DFT results

Formula; Space group; Case; Theory; Result
NiY2SnS6; P-6m2, no. 187; -; GGA-PBE; N(E) within ~0.2 eV of E_F 0.318 states/eV per atom
VOCl; -; freestanding sheet; vdW-DF-C09; "N(E) within ~0.2 eV of E_F 0.826 states/eV per atom; spin polarisation in the vicinity of the Fermi level 100 %; max. atomic spin moment m_s 1.889 Bohr magnetons"
Hf3TiN4; Pm-3m, no. 221; (111)-plane biaxial strain: +1%; r²SCAN; "N(E) within ~0.2 eV of E_F 0.368 states/eV per atom; E(ε) − E(0) 3.109 meV per atom; ⟨σ_∥⟩ (tension positive) 4.835 GPa"
TiWAgCu2; I4mm, no. 107; -; rev-vdW-DF2; N(E) within ~0.2 eV of E_F 0.887 states/eV per atom